{"compound": "gas-phase reaction Ru(cymene)(tmm) → Ru(tmm) + cymene", "system": "cymene: p-cymene, tmm: trimethylenemethane", "method": "r2SCAN+rVV10//PBE0-D3(BJ)", "remark": "not checked against measurements", "molar reaction enthalpy at 298 K [kJ/mol]": 320.4}
{"compound": "CaF2", "space_group": "Fm-3m", "system": "vanadium incorporated on the Ca sublattice, best-case growth conditions for incorporation, μ_V = 0 eV and μ_Ca = -3.54 eV with the elemental standard states as zero", "method": "r2SCAN with HSE06 band edges", "remark": "the defect may not keep this charge in a larger cell; an unsure finite-size correction; not checked against measurements", "formation energy in the -4 charge state with the Fermi level at the valence band maximum [eV]": 38.06}
{"compound": "adsorbate-free Ge(001)-(2×1)", "system": "reaction SiH3Cl(g) → SiH2Cl* + H* (dissociative adsorption) at the two atoms of one dimer (bare Ge and bare Ge), slab model with a 2.56 nm² lateral cell", "method": "RPBE//r2SCAN+rVV10", "remark": "r2SCAN+rVV10 missed its lab check on barriers", "ΔE‡ (from the adsorbed state) [eV]": 0.57, "transition-state energy relative to the separated reactants [eV]": 0.64, "activation energy of the reverse reaction [eV]": 1.45, "overall activation energy, largest rise from any state to a later one [eV]": 0.64}
{"compound": "OH-terminated amorphous SiO2 (4.1 OH/nm²)", "system": "reaction O-H* + SiH4 → O-SiH3* + H2 (first ligand exchange), slab model with a 1.45 nm² lateral cell", "method": "transition-state theory on ωB97M-V//r2SCAN+rVV10", "remark": "r2SCAN+rVV10 missed its lab check on barriers; one patch of a glass that a learned potential made", "lg(r/s⁻¹) per free surface site, gas → TS, 1 Torr, 100 °C": -16.3, "lg(r/s⁻¹) per free surface site, gas → TS, 1 Torr, 200 °C": -12.4, "lg(r/s⁻¹) per free surface site, gas → TS, 1 Torr, 300 °C": -9.9, "lg(r/s⁻¹) per free surface site, gas → TS, 1 Torr, 400 °C": -8.1, "log₁₀ of the first-order rate constant for reaction from the adsorbed state, in s⁻¹, at 100 °C": -11.4, "log₁₀ of the first-order rate constant for reaction from the adsorbed state, in s⁻¹, at 200 °C": -6.7}
{"compound": "dissociative electron capture by gaseous HCO to give CH + O⁻", "method": "r2SCAN-D4//ωB97X-D3(BJ)", "remark": "not checked against measurements", "reaction threshold energy from thermochemistry at 0 K [eV]": 7.03}
{"compound": "beta-Ga2O3", "space_group": "C2/m", "system": "C on O's site, on the O site with 3 Ga neighbours at a mean 1.91 Å, net spin 0 μB at charge +4 and 1 μB at charge +3, in a metastable form at charge +4", "method": "HSE06 + one-dimensional multiphonon theory", "remark": "it has rearranged away from the named sites; one charge is never the lowest (negative U); an unsure charge correction; from an extrapolated curve; near or past the s-wave limit, so it only shows fast capture; such values missed their lab check badly, and real capture can be far faster", "direct non-radiative multiphonon capture cross-section for electrons at 300 K, defect initially in charge state +4 [cm²]": 1.1e-13, "direct non-radiative multiphonon capture cross-section for electrons at 150 K, defect initially in charge state +4 [cm²]": 1.5e-13, "direct non-radiative multiphonon capture cross-section for electrons at 450 K, defect initially in charge state +4 [cm²]": 1.1e-13, "nonradiative electron capture coefficient at 300 K, direct multiphonon emission, for a center initially in charge state +4 [cm³/s]": 2.5e-06, "activation energy of the electron capture cross-section near 300 K, charge state +4 [eV]": 0.00}
{"compound": "Si(100)-(2×1) surface with every surface dimer terminated by one F per atom", "system": "etch step (*Si)2(*SiF)Si• + PF5(g) → (*Si)2(*SiF)SiF + PF4(g) (the dangling bond taking F from PF5), periodic surface cell, 1.18 nm² in area", "method": "HSE06-D3(BJ)//r2SCAN+rVV10", "remark": "not checked against measurements; includes a rearrangement after desorption; its electronic state is in doubt", "desorption energy of the gaseous reaction product [eV]": -0.51}
{"compound": "clean Mo(110)", "system": "C atom (bonded to N and 2 C, and to Mo of the surface; C-N 1.40 Å, C-C 1.41 to 1.45 Å, C-surface Mo 2.19 Å) of intact adsorbed benzotriazole, surface concentration Γ = 0.89 nm⁻²", "method": "PBEsol ΔSCF on r2SCAN+rVV10 geometries", "remark": "not checked against measurements", "core-level C 1s binding-energy shift (relative to C bonded to N and 2 C in gaseous benzotriazole, 1.38, 1.40 and 1.41 Å from its heavy neighbours, after adding the adsorbate-free surface's work function) [eV]": -1.01}
{"compound": "gas-phase electron–IrO2F collision process yielding the IrO2⁺ fragment ion, a neutral F atom and 2 free electrons", "method": "CCSD(T)//ωB97X-D3(BJ)", "remark": "not checked against measurements; some of this molecule's thresholds have a large triples correction", "reaction threshold energy from thermochemistry at 0 K [eV]": 14.41}
{"compound": "Ir(cyclo[C(CHCH3)CHCHCHCH])(cod)* dissociation on Ir(111) (yielding Ir(cod)* + cyclo[C(CHCH3)CHCHCHCH]*)", "system": "cod: 1,5-cyclooctadiene", "method": "harmonic transition-state theory on optB88-vdW//rev-vdW-DF2", "remark": "the same calculation in rev-vdW-DF2 missed its lab check on barriers", "log10(k1/s⁻¹), forward step, T = 200 °C": 10.2, "log10(k1/s⁻¹), forward step, T = 300 °C": 10.8, "log10(k1/s⁻¹), forward step, T = 400 °C": 11.2, "log10 of the reverse rate coefficient in s⁻¹ per surface site at 300 °C, for unit coverages of the reacting species": 5.3}
{"compound": "dissociative attachment process e + RuCl2(OH) → Cl + RuCl(OH)⁻ in the gas phase", "method": "ωB97M-V//ωB97X-D3(BJ)", "remark": "not checked against measurements; a ground state's spin is unsure", "reaction threshold energy from thermochemistry at 0 K [eV]": 0.47}
{"compound": "substitutional Pt on one Al site 1.1 Å below the Al-terminated Al3Ta(110) surface", "method": "r2SCAN+rVV10 on rescaled rev-vdW-DF2 geometries", "remark": "the same calculation in rev-vdW-DF2 missed its lab check on pure metals", "reaction energy ΔE for host + Pt(s) → Pt-substituted host + Al(s) [eV]": -0.60, "segregation energy E_seg with respect to the same type of site at a depth of 4.0 Å (negative if this site is favoured) [eV]": -0.71}
{"compound": "a Si dangling bond (backed by three Si) near the interface of SiO2 on Si0.75Ge0.25(001) strained to Si", "system": "0.8 Å into the Si0.75Ge0.25 from interface 2, total charge 0, reaction: Si• + HF → Si-F + H", "method": "RPBE + transition-state theory with a kT/h prefactor", "remark": "one path at one site in one model; the released atom ends up bonded, not free; the products have a lower arrangement; not checked against measurements", "zero-point-corrected log10 of the reverse reaction rate in s⁻¹ at 125 °C": -1.1, "zero-point-corrected log10 of the reverse reaction rate in s⁻¹ at 400 °C": 4.9}
{"compound": "Ta((CH3)3CNH2)(NH) adsorbed on N-terminated ε-TaN(10-11)", "method": "rev-vdW-DF2", "net QTAIM charge on the adsorbate [e]": -0.06, "work-function difference between the surface with and without the adsorbate, one adsorbate per 1.12 nm² [eV]": -1.31, "highest-frequency harmonic mode of the adsorbate [cm-1]": 3333}
{"compound": "the gas-phase dissociative electron attachment e⁻ + Hf(OH)4 → Hf(OH)3 + OH⁻", "method": "ωB97M-V//ωB97X-D3(BJ)", "remark": "not checked against measurements", "reaction threshold energy from thermochemistry at 0 K [eV]": 3.96}
{"compound": "Al3Sc", "space_group": "Pm-3m", "system": "freestanding 0.24 nm thick membrane with (111) surface orientation, made, 1-atomic-layer slab, [1-21] transport direction, 300 K", "method": "r2SCAN", "remark": "not checked against measurements", "G_ball/W [G₀/nm]": 2.43, "Sharvin conductance per unit area [×10¹⁵ S/m²]": 0.799, "per-area ballistic conductance ratio (G/A)/(G/A)_bulk": 1.42, "conductivity relative to bulk at the same constant relaxation time": 0.929}